Computed values

At the DD-PBE0 on HSE06 geometries level, Ru at an interstitial site in 4H-SiC (4H polytype, charge +1, spin 1/2, about Cs symmetry, nucleus: Si with 4 C at 1.78 to 2.02 Å and 1 Ru at 2.14 Å, 2.14 Å from the atom with the most spin) (remark: the isotropic part lacks core polarization) shows an isotropic ²⁹Si hyperfine coupling a of -4.14 MHz and an axial ²⁹Si hyperfine coupling b (A∥ = a + 2b) of -6.76 MHz.
At the PBEsol on HSE06 geometries level, In on Si's site next to interstitial Ni in diamond cubic Si [Fd-3m] (charge 0, spin 1/2, about Cs symmetry, nucleus: Si with 1 Ni at 2.27 Å and 4 Si at 2.34 to 2.45 Å, 2.27 Å from the atom with the most spin) (remark: the isotropic part lacks core polarization) shows an isotropic ²⁹Si hyperfine coupling a of -5.21 MHz and an axial ²⁹Si hyperfine coupling b (A∥ = a + 2b) of -7.12 MHz.